Calculated properties

LAK predicts that MoWO6 (P4mm) (remark: doubtful: it includes the strain energy of another functional's geometry) has a formation energy of -2.28 eV/atom. DFT (PBEsol) gives Pt4In3Sn (I4/mmm) (remark: without LO-TO splitting) a highest zone-center phonon of 171 cm-1. DFT (PBEsol) predicts that Hf3VNi4 (P4/mmm) (remark: doubtful) has a magnetocrystalline anisotropy (positive for an easy axis) of -0.003 meV/atom. DFT (PBEsol) predicts that LuCoGaO4 (Cm) (at a pressure of 6 GPa) has a largest spin moment on one atom of 2.277 μB. MACE-MPA-0 (machine-learned potential) predicts that Zr3Ir2PdZnIn2 (Amm2) has a bulk modulus of 123 GPa. DFT-LDA gives BaSrCa2Zn4Si4 (C2/m) a formation energy of -0.47 eV/atom. HSE06 hybrid DFT gives InAl5P2Bi4 (Cm) a computed band gap of 0.00 eV. r2SCAN meta-GGA predicts that Nb4W2Mo3 (P-3m1) has a lattice constant a of 4.543 Å, a lattice constant c of 8.389 Å, a density of 11.38 g/cm³ and a mean distance to the nearest neighbour of 2.742 Å. vdW-DF-cx predicts that GeSb4Se7 (P-3m1) (at a pressure of 4 GPa) has a volume of 24.7 Å³/atom. DFT (PBEsol) gives Au2CdGeS3Te (Cm) a formation energy of -0.17 eV/atom. WC predicts that AgSn2Se3 (C2/m) (ordered, space group C2/m) has a computed band gap of 0.00 eV. DFT-LDA gives Fe5CoRh2 (I4/mmm) a magnetic moment of 2.15 μB/atom.